DFT results

tetragonal BeZnTe2 (space group I-42d) by HISS (remark: without LO-TO splitting) → highest phonon wavenumber at q = 0 (without LO–TO splitting) 481 cm⁻¹
hexagonal LiIrS2 (space group P63/mmc) by PET-OMAD-S (machine-learned potential) → single-crystal elastic constant C11 168.6 GPa, single-crystal elastic constant C12 70.72 GPa, single-crystal elastic constant C13 39.73 GPa, single-crystal elastic constant C33 120.0 GPa, single-crystal elastic constant C44 -17.77 GPa
CrZnAl2 (space group I-4m2), on the lattice of WZnAl2 by HISS → net magnetization 0.73 Bohr magnetons per atom
triclinic Si2Sb2Te5Se (space group P1) by r2SCAN+D3(BJ) → average electron effective mass 0.15 m_0